Formula & Space group & Functional & Result \\
\hline
ternary skutterudite Ge$_{3}$Ir$_{2}$Se$_{3}$ & - & r2SCAN meta-GGA & elastic tensor component C$_{15}$ 0.5 GPa \\
Ti6ZnIn3 & P21/m & r2SCAN meta-GGA & volume per atom 18.2 Å³/atom \\